DFT results

At the PBEsol+D3(BJ) level, Ga3B2SbN3As3 in P31m, No. 157 (at 4.5 GPa) shows a density of states N(E) averaged over approximately E_F ± 0.4 eV of 0.208 states/eV per atom.
At the r2SCAN level, La9Ru2Sn3 in P-3m1, No. 164 shows a density of states N(E) averaged over approximately E_F ± 0.4 eV of 0.777 states/eV per atom.
According to r2SCAN, AlIr2Cu21 in P2/m, No. 10 has a density of states N(E) averaged over approximately E_F ± 0.4 eV of 0.351 states/eV per atom.
According to r2SCAN, Cu2ZnGeS4 in Ama2, No. 40 (-1.5% biaxial strain in the (100) plane) has a density of states N(E) averaged over approximately E_F ± 0.4 eV of 0.322 states/eV per atom, an energy difference ΔE with respect to the unstrained lattice of 2.592 meV atom⁻¹ and an average in-plane normal stress (+ tensile, − compressive) of -1.346 GPa.